Calculated properties

Calculations on an O dangling bond with three Hf back bonds close to the interface of amorphous HfO$_{2}$ on monolayer WS$_{2}$ (within non-crystalline HfO$_{2}$, 1.9 Å from interface no. 1) with TASK (remark: one site in one model; one charge is only metastable; the glass itself may hold the carrier; the same calculation in HSE06 missed its lab check) yield a CTL (0/-1) referenced to the VBM of single-layer WS$_{2}$ of -0.99 eV.
Calculations on a vacancy on Si's site in β-Si3N4 (space group P63/m) (charge -4, no free-carrier scattering, 1e20 defects/cm³, averaged over directions) with r2SCAN + T-matrix and Boltzmann transport (remark: this method missed its lab check on dopants that give free carriers; the defect's scattering is probably a little low; this method makes the pure crystal's conductivity far too high; a lower structure may have been missed; this charge state may not be the stable one) yield an extra thermal resistivity at T = 300 K of 7.0 m K/kW.